Computed values

1. (101) surface of α-cristobalite SiO2 with 4.9 Q³ silanols/nm², band of the symmetric N-C stretch of CH3 bonded to N (mixed with the rock of CH3 bonded to N; Si-N stretch of N bonded to two C and Si; the higher in wavenumber of 2 such; one mode per cell) at the reacting site after the step O-SiMe3* + SiH(NMe2)3 → O-SiH(NMe2)2* + SiMe3(NMe2) (earlier: SiMe3(NMe2) binds at O-H and loses NMe2 as HNMe2), simulation cell of 1.6 nm²: PBEsol (remark: not checked against measurements; the product may have lower forms; rough, from few k-points) infrared intensity per cell, sum of the two in-plane polarizations 110 km/mol